Computed values

1. gas-phase dissociative ionization e⁻ + CoCp(CO)(CNMe) → CoCp(CNMe)⁺ + CO + 2 e⁻, CNMe: methyl isocyanide: B2GP-PLYP-D3(BJ)//ωB97X-D3(BJ) (remark: not checked against measurements; the double hybrid and the other functionals disagree) 0 K thermochemical threshold energy 8.95 eV
2. 4H-SiC (P6_3mc, #186), Be-Cl pair (Be(Si)–Cl(C)), most stable configuration of each charge state: r²SCAN (remark: not checked against measurements) minimum eigenvalue of the elastic dipole tensor P(q = -1), electron chemical potential at the VBM (positive for a defect that expands the host) 10.2 eV, elastic dipole tensor, middle principal component, q = -1, E_F at VBM, positive if the defect expands the lattice 13.5 eV, highest principal component of the elastic dipole tensor, P_max (charge state -1, Fermi level at the valence band maximum, positive for expansion of the host) 15.9 eV
3. OH-bearing amorphous InGaZnO4 in reconstructed form, with HF added at 3.4 per nm², recoil ejection of ZnF from the surface, collective outward surface-normal recoil of 8.927 eV on ZnF with its co-shared ligands, 3 Zn-O and 1 F-Zn substrate bonds, Zn 1.29 Å below the highest atom, 1.16 nm² cell, 0 K, one trajectory, ejecta = kicked atoms and ligands that came along, less those that separated: r2SCAN molecular dynamics (remark: may be off, as the trajectory didn't conserve energy well; a learned potential made the glass) surface-ward force on the departing fragment at 11.8 fs 1.92 eV/Å, surface-ward force on the departing fragment at 23.8 fs 2.09 eV/Å, surface-ward force on the departing fragment at 35.8 fs 2.55 eV/Å, surface-ward force on the departing fragment at 50.8 fs 3.08 eV/Å, surface-ward force on the departing fragment at 67.3 fs 3.27 eV/Å, surface-ward force on the departing fragment at 88.3 fs 2.86 eV/Å
4. polar orthorhombic (Pca21) Hf0.5Zr0.5O2 with Mg on 3.12% of the cation sites and Ta on 6.25% of the cation sites, stress-free, one quasi-random Zr15Hf14Ta2MgO64 cell, lowest unconstrained path found for polarization reversal in 32 formula units: r²SCAN (remark: not checked against measurements) polarization reversal barrier 54.3 meV per formula unit
5. an extra Ge atom in hydrogenated amorphous silicon, with 10% H, charge +2, Fermi level at mid-gap, mean over cells' lowest sites: PBEsol on r2SCAN geometries (remark: not checked against measurements; a learned potential made the glass; charge or spin leaves the guest in some cells) solution energy relative to bulk Ge 0.43 eV, solution energy relative to a free germanium atom -3.72 eV
6. out-diffusion of nitrogen at the (110) face of rhodium, from the preferred subsurface site in the top 2.15 Å to the preferred adsorption site, at 1.6 N atoms per nm²: BEEF-vdW on rescaled rev-vdW-DF2 geometries (remark: not checked against measurements; not the effective barrier, as the route passes a lower minimum that would trap the atom) saddle-point energy relative to the initial site, ZPE not included 0.05 eV
7. monoclinic HfO2 (P2_1/c, #14), Al-Lu pair (Al(Hf)–Lu(Hf)), charge -2, atom: Lu with 7 O at 2.14 to 2.41 Å, part of the defect: r2SCAN ΔSCF (remark: such values missed their lab check, which had only other elements) Lu 4d BE shift referenced to the lutetium-on-hafnium defect with charge -1 0.02 eV, initial-state contribution to the Lu 4d core-level shift relative to substitutional Lu on the Hf site in charge state -1 -0.01 eV, final-state screening term in ΔE_B(Lu 4d) relative to Lu_Hf(q = -1) 0.03 eV
8. amorphous In-Ga oxide (In:Ga = 2:1), O atom (bonded to 3 In and 1 Ga; 3.70 Å from the defect) at interstitial H (charge -1; as a hydroxyl; nearest metals In at 2.6 Å, In at 2.6 Å, In at 2.6 Å, Ga at 2.8 Å and In at 2.9 Å): LAK on r2SCAN geometries (remark: such values missed their lab check; a learned potential made the glass; it may ionize in a larger cell; metals trap two of the electrons, and in HSE06 such forms are almost never as stable as charge +1) ¹⁷O quadrupolar coupling constant C_Q 2.50 MHz
9. gas-phase reaction [GaMe2(OAc)]2 → 2 GaMe2(OAc): a collision-limit estimate on ωB97M(2)//PBE0-D3(BJ) (remark: not checked against measurements) log10(k∞,max/s⁻¹) at 200 °C 10.8, log10(k∞,max/s⁻¹) at 300 °C 12.2
10. layered hexagonal AlN, held flat, with Hf substituted on 6.25% of cation sites and 2.08% of cation sites left vacant for charge compensation, in-plane lattice fixed to that of wurtzite (0001) at 0% biaxial strain, one Al44Hf3N48 special quasirandom structure: r2SCAN+rVV10 (remark: not checked against measurements) ΔE relative to the wurtzite film 352.9 meV per formula unit
11. Cu (Fm-3m, #225), Co solute atom at the (111) surface, referenced to cobalt replacing a surface-layer copper atom in the middle of the terrace, one solute per 7.6 Å of step, on unreconstructed vicinal (332) with terraces of width 11.7 Å and close-packed B steps exposing triangular microfacets: GGA-PBEsol (remark: not checked against measurements) substitutional site energy at a step-edge Cu position 0.25 eV, site energy E_site of an impurity substituting for an outermost-layer Cu atom at the bottom of the step -0.20 eV, energy of the adatom site at the step, with the extra Cu atom at its bulk chemical potential 0.77 eV, site energy as a terrace adatom (extra Cu atom referenced to the bulk) 1.61 eV
12. α-cristobalite SiO2(101) surface with 4.9 single silanol groups per nm², C atom (bonded to 3 H and In; one of 2 alike) of intact adsorbed InMe2(OiPr), adsorbate coverage of 0.61 per nm²: r2SCAN ΔSCF on r2SCAN+rVV10 geometries (remark: its lab check passed, but had no case like this; at best metastable, as a reacted form is lower) C 1s core ionization energy (relative to the vacuum level of the surface with no adsorbate, calibrated using one experimental peak) 289.33 eV
13. NH2/NH-terminated β-Si3N4(0001) (6.0 NH2/nm², 6.0 NH/nm²), etch step (*N)ZrF3 + HF(g) → *NH + ZrF4(g) (HF breaking the last Zr-N back bond; once the site has reacted with 2 HF; Zr in place of the reacting Si atom; the site also has a dative bond to *NH2), supercell cross-section 1.50 nm²: HSE06-D3(BJ)//r2SCAN+rVV10 with a ωB97M-V cluster correction (remark: r2SCAN+rVV10 missed its lab check on barriers) activation barrier relative to the adsorbed reactants 1.22 eV
14. GeSe2 glass, one triplet O2 molecule, most stable site in a single supercell, center 3.32 Å from the nearest unperturbed host atom, shortest guest–host distance d(O–Ge) = 3.33 Å: PBE0-D3(BJ) on r2SCAN+rVV10 geometries (remark: not checked against measurements; a learned potential made the glass; the search can miss sites where the gas takes an electron or reacts) ΔE_sol (free gas → dissolved state, negative if exothermic) -0.14 eV
15. Mo–N(CH3)2 bond scission step Mo((CH3)3CN)2(N(CH3)2)2* → Mo((CH3)3CN)2(N(CH3)2)* + N(CH3)2* on an Mo(321) surface carrying 5.4 Al atoms nm⁻², cell cross-section 1.67 nm^2: RPBE//rev-vdW-DF2 (remark: the top lies below the separated reactants or products) transition-state energy relative to the gas-phase reactant 0.94 eV, E_TS(covered) − E_TS(clean), both relative to the gas phase 1.12 eV
16. clean (100) surface of gold, recoil ejection of Au from the surface, 4.465 eV of kinetic energy imparted along the outward normal to the outermost Au, bound to the surface by 8 Au–Au bonds, 1.35 nm² supercell at 0 K, one MD run: r2SCAN molecular dynamics upward displacement of the Au atom at 262.35 fs 3.52 Å, upward displacement of the Au atom at 346.35 fs 4.03 Å